{"formula": "DyRbO2", "sg": "R-3m", "case": "nitrogen at the oxygen position", "xc": "r²SCAN", "defect electron-phonon coupling strength (Huang-Rhys S)": 22.5, "emission linewidth at RT [eV]": 0.56}
{"formula": "Zr2ON2", "sg": "Iba2", "case": "scandium at the zirconium position", "xc": "r²SCAN", "defect electron-phonon coupling strength (Huang-Rhys S)": 7.0}